When an O atom (bonded to 3 Ga; 2.08 Å from the defect) at an O vacancy (charge 0; the missing O was bonded to 3 Ga; nearest metals Ga at 1.5 Å, Ga at 1.5 Å, Ga at 2.0 Å, Ga at 3.2 Å and Zn at 3.3 Å) in a-GaZnO (Ga:Zn = 5:1) is calculated with LAK on r2SCAN geometries (remark: such values missed their lab check; a learned potential made the glass), the nuclear quadrupole coupling constant C_Q of ¹⁷O is 2.24 MHz. We ran r2SCAN meta-GGA on silver in an interstitial position (Ag_i) in hexagonal GaN (charge +1, atom: Ga with 4 N at 1.86 to 2.11 Å, 1 Ag at 2.29 Å and 3 Ga at 2.58 to 2.68 Å, part of the defect) and found that its ground-state Bader charge of Ga is 1.54 e and its change in Ga Bader charge relative to the perfect crystal is -0.07 e. When the band of the torsion of OH bonded to Si (one mode per cell) at the reacting site after the step O-SiMe3* + HfCl4 → O-HfCl3* + SiMe3Cl (earlier: SiMe3(NMe2) binds at O-H and loses NMe2 as HNMe2) on OH-terminated α-cristobalite SiO2(101) with 4.9 single Si-OH groups per nm² (cell area 1.6 nm²) is calculated with GGA-PBEsol (remark: such values missed their lab check in r2SCAN+rVV10; the product may have lower forms), the harmonic frequency ω is 527 cm^-1. We ran LAK on r2SCAN geometries on an O atom (bonded to 2 Ga and 1 Zn; 3.80 Å from the defect) at interstitial H (charge -1; as a hydroxyl; nearest metals Zn at 2.3 Å, Zn at 2.3 Å, Zn at 2.6 Å, Zn at 2.7 Å and In at 2.8 Å) in In-Ga-Zn oxide (amorphous, 1:3:6 metal atomic ratio) (remark: such values missed their lab check; a learned potential made the glass; metals trap two of the electrons, and in HSE06 such forms are almost never as stable as charge +1) and found that its nuclear quadrupole coupling constant C_Q of ¹⁷O is 4.93 MHz. When a vacancy–chlorine defect pair (VAl–ClO) in corundum (Al2O3) (charge-state-specific ground-state geometry) is calculated with r2SCAN meta-GGA (remark: the supercell may bias an open shell's anisotropy; not checked against measurements), the dΔE_f/dε for (001) in-plane biaxial strain (positive in tension), q = -1, ε_F = 0 at the VBM is -259 meV/%, the dE_f/dε for uniaxial stress ∥ [100] (ε > 0 in tension, q = -1, E_F = E_VBM, min. over orientations) is -147 meV/% and the strain coefficient of the formation energy (tension positive) for uniaxial loading along [100] with free lateral relaxation, most positive over orientations, charge -1, Fermi level at E_V is -8 meV/%. When a fluorine–fluorine defect pair (F_i–F_C) in 4H-SiC (C_k site, net magnetic moment 1 μB when the charge is +1 and 0 μB when it is 0) is calculated with DD-r2SCAN, the mass-weighted atomic displacement between the relaxed +1 and 0 charge states is 0.47 amu^½ Å and the largest atomic displacement between the +1 and 0 charge states is 0.04 Å. When C on O's site next to Mg on Zr's site in monoclinic ZrO2 (P21/c) (charge +1, spin 1/2, on the O site with 3 Zr at a mean 2.09 Å, about C1 symmetry, nucleus: O with 4 Zr at 2.14 to 2.33 Å, 2.62 Å from the atom with the most spin) is calculated with r2SCAN on HSE06 geometries (remark: this charge is never the stable one), the quadrupolar coupling constant χ of oxygen-17 is -0.91 MHz and the net unpaired spin inside the atomic Voronoi polyhedron is 0.017 electrons. We ran RPBE on W self-diffusion along the Σ5 (001) twist grain boundary in bcc W (remark: the same calculation in r2SCAN missed its lab check) and found that its E_vf of W is 1.75 eV and its E_f(W_i) is 1.74 eV. We ran RPBE on CdS (F-43m, No. 216) (tensile loading in the [110] direction, uniaxial stress state) (remark: the same calculation in r2SCAN missed its lab check) and found that its ideal tensile strength (ITS, first local maximum in true stress) is 6.50 GPa. We ran r2SCAN+rVV10 on the band of the Hf-Cl stretch of Cl bonded to Hf (the higher in wavenumber of 2 such; one mode per cell) at the reacting site after the step N-H* + HfCl4 → N-HfCl3* + HCl on aminated monoclinic HfO2(001) with 3.8 bridging NH2 and 3.8 bridging OH per nm² (cell area 1.1 nm²) (remark: not checked against measurements; the product may have lower forms) and found that its IR intensity per cell with the field normal to the surface is 20 km/mol. We ran ωB97M-V/SMD//B3LYP-D4 on the cleavage of the Si–O bond by aqueous OH⁻ in the SiF3-OSi(OH)3 cluster model of SiO2 (1 M etchant, 4 more waters treated explicitly, associative channel) (remark: this method missed its lab check) and found that its Gibbs energy of activation at 25 °C taken as the largest increase from the reactants or any preceding minimum is 65.9 kJ/mol and its base-10 logarithm of the per-bond Eyring rate in s⁻¹ at 25 °C and an etchant concentration of 1 mol L⁻¹ is 1.3. We ran r2SCAN+rVV10//rev-vdW-DF2 on SiH3SiHSiH3 on CH2CHCH2-precovered (2.9 nm⁻²) Ni-terminated δ-Ni2Si(100), b<a<c (surface cell area 1.05 nm²) (remark: the same calculation in rev-vdW-DF2 missed its lab check on clean surfaces; the layer rearranges into a higher form than its reference, and a lower one may exist; an adsorbate has partly split; an adsorbed state may be short-lived; a bond is so stretched that an adsorbate may be little more than its pieces) and found that its ΔE_ads relative to the clean surface (positive = weaker adsorption) is 2.25 eV.